DFT results

Crystal	Case	Method	Remark	Yttrium 3d5/2 core-electron binding energy shift (ΔCEBE) from the same level in the substrate [eV]	Y 3d5/2 core-level shift excluding final-state screening, relative to the same line of the substrate [eV]	Final-state term of ΔEB(Y 3d5/2) relative to the substrate peak [eV]
hydroxylated bixbyite Y2O3(111), with 3.1 bridging OH per nm²	surface Y atom (bonded to 5 O; 1.2 Å below the surface's top heavy atom; one of 3 alike)	r²SCAN ΔSCF on r²SCAN+rVV10 geometries	its lab check passed, but had no case like this; less sure for a transition metal in a compound	0.10	0.06	0.04